1. methylated amorphous SiO2 (a model of SiOCH), with 2.8 Si-CH3 and 1.4 OH per nm², carrying the product of O-H* + Ru(C6H6)(chd) → O-Ru(C6H6)(chd·H)*, reaction Ru(C6H6)(chd·H)* + H2 → RuH(C6H6)(chd·H)* + H* (with that H on an atom that held the fragment), 1.45 nm² cell: HSE06-D3(BJ)//r²SCAN+rVV10 (remark: not checked against measurements; a lower path may exist; one patch of a glass that a learned potential made; the slab may have a lower form) activation energy from the adsorbed state 1.29 eV, apparent activation energy relative to the separated reactants 1.20 eV
2. rhombohedral YOF, Si replacing O: HSE06 (remark: an unsure finite-size correction; the host's gap may be too narrow) (2+/6+) CTL above the VBM 3.98 eV, (2+/6+) CTL below the CBM 2.65 eV
3. hydroxylated anatase TiO2(001), with 4.7 terminal OH per nm², C atom (in C4H13N2OTi; bonded to 3 H and N; one of 4 alike) of the adsorbed product of the step O-Ti(NMe2)3* + H2O → O-Ti(NMe2)2(OH)* + HNMe2 (earlier: Ti(NMe2)4 binds at O-H and loses NMe2 as HNMe2), coverage 0.78 per nm²: r²SCAN on r²SCAN+rVV10 geometries (remark: the real surface's full reconstruction is left out; the product may have lower forms) Bader atomic charge q(C) in the electronic ground state 0.45 e, Bader charge of C with the core hole (hole charge included) -0.73 e, extra electrons in the adsorbate's Bader volumes with the core hole relative to the ground state (overestimate of charge transfer) 0.15, initial-state ΔBE(C 1s) range across like atoms (max − min) 0.25 eV
4. Pd solute at the Cu(111)∥bcc-Ta(110) CSL interface, substituting on the most open Cu site, one solute atom per 0.78 nm², matched at 14:10 surface cells, rotated by 10.2°, Ta strained by 3.1% and -2.7%: r2SCAN (remark: not checked against measurements; an idealized interface, with no sites tried inside the Ta) segregation energy relative to a substitutional site in bulk Cu (negative = favorable segregation) -0.42 eV
5. gas-phase dissociative ionization e⁻ + CoCp2 → CoCp + Cp⁺ + 2 e⁻: ωB97M-V//ωB97X-D3(BJ) (remark: not checked against measurements; a ground state's spin is unsure) minimum energy thermochemically required for the reaction at 0 K 11.83 eV
6. a single Mo adatom on W(110) with Co in a quarter of its top layer: transition-state theory on PBEsol (remark: not checked against measurements; the added element's arrangement is assumed; the prefactor is assumed, and may be tenfold off) adatom-surface atom exchange rate per path at 25 °C 4.1e-13 s⁻¹, adatom-surface atom exchange rate per path at 100 °C 4.1e-08 s⁻¹, adatom-surface atom exchange rate per path at 250 °C 0.021 s⁻¹, adatom-surface atom exchange rate per path at 400 °C 30 s⁻¹
7. an isolated pair of neutral In and Te atoms, lowest electronic state found, head-on collision, by centre-of-mass energy: scalar-relativistic PBE0 (remark: not checked against measurements) internuclear separation at closest approach for E = 1000 eV 0.732 angstrom, internuclear separation at closest approach for E = 3000 eV 0.528 angstrom
8. the reaction CH2NH* → CHNH* + H* on Si-terminated hexagonal MoSi2(10-11): r²SCAN+rVV10//rev-vdW-DF2 (remark: the same calculation in rev-vdW-DF2 missed its lab check) barrier height from the adsorbed reactant to the transition state 1.01 eV, transition-state energy referenced to the vapor-phase reactant -1.37 eV
9. amorphous WO3 with 4.1 OH/nm² (model of the native oxide on W), bis(acetylacetonato)dioxomolybdenum adsorbed, 1.46 nm² cell: transition-state theory on HSE06-D3(BJ)//r²SCAN+rVV10 (remark: not checked against measurements; one patch of a glass that a learned potential made) Arrhenius Ea for molecular desorption at 250 °C 1.41 eV, log10 of the molecular desorption rate constant in s⁻¹ at 150 °C 2.8, log10 of the molecular desorption rate constant in s⁻¹ at 250 °C 6.1, log10 of the molecular desorption rate constant in s⁻¹ at 350 °C 8.3, log10 of the molecular desorption rate constant in s⁻¹ at 450 °C 9.8
10. Si(001)-(2×1) surface terminated with hydrogen except at the reaction site, band of the scissor of BH2 bonded to two Si (one mode per cell) at the reacting site after the step B2H6(g) → BH3* + BH3(g) (at the two atoms of one dimer (bare Si and bare Si)), 2.4 nm² cell: PBEsol (remark: not checked against measurements; the product may have lower forms; rough, from few k-points) IIR per cell (in-plane, x + y) 2.5 km/mol
11. reaction SiF2I2(a) → SiFI2(a) + F(a) on PtSi(011), Si termination, b < a < c axis convention: RPBE//rev-vdW-DF2 (remark: a lower path, on which other bonds change too, may exist; further bonds break past the saddle; the reactant is unbound in this method, so this means little) barrier height from the adsorbed reactant to the transition state 0.79 eV
12. thermal ALD of Ir on Ir(111) from Ir(acac)3, then AlH3(N(CH3)3), doses: 10 Pa for 2 s then 100 Pa for 10 s, with 5 s purges, acac: acetylacetonate: a mean-field microkinetic model on RPBE//rev-vdW-DF2 (worse than guessing on published processes) (remark: this model missed its lab check; the model has no sink for the precursor's carbon, so any that stays limits growth; the cycles deposit an excess of the co-reactant's metal, with solid IrAl favoured; the co-reactant alone keeps depositing its own metal) net areal density of Ir atoms added per cycle at 200 °C 0.00 atoms/nm², net areal density of Ir atoms added per cycle at 300 °C 0.00 atoms/nm², net areal density of Ir atoms added per cycle at 400 °C 0.00 atoms/nm²
13. monoclinic HfO2 [P21/c], Y on Hf's site next to interstitial H, charge 0, atom: Y with 7 O at 2.15 to 2.35 Å and 1 H at 2.71 Å, part of the defect: r2SCAN ground-state q_Bader(Y) 2.23 e
14. tetragonal SrTiO3 [I4/mcm], Y replacing Ti, charge -1, atom: Ti with 6 O at 1.85 to 2.01 Å, 3.9 Å from the defect: r²SCAN ΔSCF (remark: such values missed their lab check, which had only other elements) Ti 2p BE shift vs. pristine crystal -0.08 eV, initial-state Ti 2p binding-energy shift with respect to the pristine crystal -0.17 eV, core-hole screening component of the titanium 2p XPS chemical shift vs. the defect-free crystal 0.09 eV
15. non-crystalline In-Ga oxide of metal composition In:Ga = 3:1, In atom (bonded to 5 O; 2.62 Å from the defect) at interstitial H (charge -1; as a hydroxyl; nearest metals In at 2.6 Å, In at 2.6 Å, In at 2.6 Å, In at 2.8 Å and In at 3.1 Å): r2SCAN (remark: not checked against measurements; a learned potential made the glass; it may ionize in a larger cell; metals trap two of the electrons, and in HSE06 such forms are almost never as stable as charge +1; includes a lasting rearrangement of the glass; without the cell's charged background, about 0.2 eV higher per unit of positive charge; with the core hole its sign may differ) initial-state In 1s core-level binding energy shift relative to the In average in the defect-free film -0.03 eV, initial-state In 1s core-level shift (CLS) from the same atom's binding energy in the pristine structure -0.07 eV
16. Sn-O bond breaking by OH⁻(aq) in SnO2 modeled as a Sn(OH)3-OSn(OH)3 cluster, 2 further explicit waters, etchant at 1 mol/L, hydrolysis: PBE0-D3(BJ)/SMD//B3LYP-D4 (remark: this method missed its lab check; the metal has fewer neighbors than in many solids, so may react far more easily than its film; the metal may hold too few waters; ωB97M-V's barriers on metals are below measured ones; forms with a further bridge, which can be much lower, were left out) free energy of activation ΔG_act (25 °C, max. rise from reactants or any prior minimum) 42.8 kJ/mol, log10 of the Eyring rate constant per bond (s⁻¹) at 25 °C and 1 M etchant 5.3
17. Cu2O(100) with 5.6 bridging OH per 100 Å² (model for the native oxide on copper), reaction O-H* + HfCl4 → O-HfCl3* + HCl at a full inhibitor layer of (dimethylamino)trimethylsilane (bound by SiMe3(NMe2) + H* → SiC3H9* + C2H7N; 2.8 per nm²), 1.43 nm² cell, gas at 10 Pa: transition-state theory on HSE06-D3(BJ)//r²SCAN+rVV10 (remark: not checked against measurements; from a constrained structure, not a true saddle; the products lie above the transition state; the separated products may be too high; with estimated vibrations) log10(net TOF / s⁻¹) at 150 °C, without competing reactions -17.0, log10(net TOF / s⁻¹) at 250 °C, without competing reactions -13.4, log10(net TOF / s⁻¹) at 350 °C, without competing reactions -10.9
18. β-Si3N4(0001) with 6.0 F and 6.0 NH per nm², band of the N-H stretch of NH bonded to two Si (9 modes per cell), 1.5 nm² cell: PBEsol average bond length for the stretching mode 1.023 angstrom
19. a-InGaZnO4 (low density, 4.75 g/cc), O vacancy (charge +1; the missing O was bonded to 3 In; nearest metals In at 2.0 Å, In at 2.2 Å, In at 2.3 Å, Ga at 3.3 Å and Ga at 3.7 Å): LAK on r²SCAN geometries (remark: not checked against measurements; a learned potential made the glass; this form is never the stable one in HSE06) square root of the second central moment of the full EPR spectrum due to In, Ga and H hyperfine interactions 270.7 mT, root-mean-square width of the entire electron spin resonance spectrum arising from indium, gallium and hydrogen hyperfine interactions (neglecting the nucleus that broadens it most) 46.0 mT, fractional spin participation ratio in a supercell of approximately 170 atoms 0.052
20. amorphous mixed oxide of indium, gallium and zinc in the atomic proportions 10:1:1, O atom (bonded to 3 In; to 4 In without the defect; 3.59 Å from the defect) at an O vacancy (charge 0; the missing O was bonded to 3 In; nearest metals In at 1.3 Å, In at 1.9 Å, In at 2.5 Å, In at 3.6 Å and In at 3.6 Å): r2SCAN (remark: not checked against measurements; a learned potential made the glass; includes a lasting rearrangement of the glass; with the core hole its sign may differ) initial-state O 1s core-level binding energy shift relative to the O average in the defect-free film -0.60 eV, initial-state O 1s core-level shift (CLS) from the same atom's binding energy in the pristine structure -0.41 eV
21. Al(N(CH3)2)2(acac) adsorbed on Al/Co-terminated CoAl(110), acac: acetylacetonate: detailed balance with unit sticking on optB88-vdW//rev-vdW-DF2 (remark: the same calculation in rev-vdW-DF2 missed its lab check on binding energies) desorption rate constant at 200 °C, log10(k/s⁻¹) -4.8, desorption rate constant at 300 °C, log10(k/s⁻¹) 0.0, desorption rate constant at 400 °C, log10(k/s⁻¹) 3.3
22. cubic S1 Zn1 [F-43m], (110) cleavage, cut between atomic planes 1.91 Å apart, with Zn and S outermost on both sides: r2SCAN cohesive stress at a rigid separation of 1.05 Å 9.80 GPa, cohesive stress at a rigid separation of 1.4 Å 6.31 GPa, cohesive stress at a rigid separation of 1.9 Å 3.21 GPa, cohesive stress at a rigid separation of 2.6 Å 1.09 GPa, cohesive stress at a rigid separation of 3.6 Å 0.18 GPa
23. gas-phase dissociative electron attachment e⁻ + In(dmae) → In⁻ + dmae, dmae: 2-dimethylaminoethoxo: CCSD(T)//ωB97X-D3(BJ) (remark: not checked against measurements; an atom's spin-orbit lowering may be too small) minimum energy thermochemically required for the reaction at 0 K 3.65 eV
24. amorphous mixed oxide of indium, gallium and zinc in the atomic proportions 1:1:2, O atom (of a hydroxyl; neighbours Zn at 2.03 Å (which has 4 O), Zn at 2.17 Å (3 O), In at 2.22 Å (6 O); H at 0.971 Å; 0.97 Å from the defect) at interstitial H (charge -1; as a hydroxyl; nearest metals Zn at 2.3 Å, Zn at 2.4 Å, In at 2.5 Å, Zn at 2.8 Å and Zn at 3.1 Å): LAK ΔSCF on r²SCAN geometries (remark: a learned potential made the glass; metals trap two of the electrons, and in HSE06 such forms are almost never as stable as charge +1; without the cell's charged background, about 0.2 eV higher per unit of positive charge) EB(O 1s) − ⟨EB(O 1s, defect-free film)⟩ 1.15 eV
25. gas-phase dissociation As(vinyl)2 → As(vinyl) + C2H3: PBE0-D3(BJ)//ωB97X-D3(BJ) (remark: not checked against measurements) ΔE_diss(0 K) 3.08 eV
26. gas-phase dissociative ionization e⁻ + InHEt → InEt + H⁺ + 2 e⁻: B2GP-PLYP-D3(BJ)//ωB97X-D3(BJ) (remark: not checked against measurements) minimum energy thermochemically required for the reaction at 0 K 14.88 eV
27. pristine TiN(100), reaction [C2H3O2]* + MoOCl4 → Cl* + [C2H3O2]MoOCl3* at a full inhibitor layer of acetic acid (bound by AcOH → C2H3O2* + ½ H2; 5.6 per nm²), 1.78 nm² cell, gas at 10 Pa: transition-state theory on r²SCAN+rVV10 (remark: not checked against measurements; an unconfirmed saddle; each molecule is taken to wait as the bound ion; the adsorbed precursor is ionized, so this holds only at about one per cell; the product can fall back, so it assumes a further step that takes 1 s; with estimated vibrations) log10(net TOF / s⁻¹) at 250 °C, without competing reactions -10.2, log10(net TOF / s⁻¹) at 400 °C, without competing reactions -6.0, log10(net TOF / s⁻¹) at 550 °C, without competing reactions -5.3
28. clean Rh(111), N atom (in C4H12N2Si; bonded to 2 C and Si, and to Rh of the surface) of reacted SiH2(NMe2)2 (split into C4H12N2Si (on Rh) and 2 × H (on Rh)), coverage 1.01 per nm²: r²SCAN ΔSCF on r²SCAN+rVV10 geometries (remark: its lab check passed, but had no case like this; other products may be lower) Fermi-referenced N 1s XPS binding energy calibrated to a single measured peak 398.88 eV
29. Pb-alloyed RP Sr3Ti2O7 (2 Sr → Pb per 2 f.u.), lowest arrangement found, stress-free, space group P-1: r²SCAN+rVV10 (remark: not checked against measurements) ECoN(Pb) 6.1, maximum displacement of lead atoms from their ideal sites 0.17 angstrom, average distance from Ti to its bonded neighbors 1.951 angstrom, length of the shortest bond to any titanium atom 1.858 angstrom, ECoN(Ti) 5.8, maximum displacement of titanium atoms from their ideal sites 0.02 angstrom
30. amorphous In-Ga oxide (In:Ga = 1:1), O atom (bonded to 1 In and 2 Ga; 3.25 Å from the defect) at an O vacancy (charge 0; the missing O was bonded to 3 In; nearest metals In at 1.8 Å, In at 2.0 Å, In at 2.0 Å, Ga at 3.2 Å and In at 3.6 Å): r2SCAN (remark: not checked against measurements; a learned potential made the glass; with the core hole its sign may differ) initial-state O 1s core-level binding energy shift relative to the O average in the defect-free film 0.52 eV, initial-state O 1s core-level shift (CLS) from the same atom's binding energy in the pristine structure -0.03 eV
31. amorphous mixed oxide of indium, gallium and zinc in the atomic proportions 4:1:1, O atom (bonded to 2 In, 1 Ga and 1 Zn at 1.95 to 2.22 Å), defect-free, quenched sample 4: r2SCAN (remark: such values missed their lab check; a learned potential made the glass; the sign means little, as η is near 1) ¹⁷O quadrupole coupling constant (C_Q) 1.48 MHz, electric field gradient asymmetry parameter 0.93
32. gaseous SiOCl, name: chlorooxosilicon: ωB97M-V//ωB97X-D3(BJ) E(cation//cation) − E(cation//neutral) -0.97 eV, ΔE for anion relaxation from the neutral equilibrium structure -0.55 eV